Computed values

HfVBi (space group #139)
functional: DFT-PBEsol
atomic volume: 20.8 A^3/atom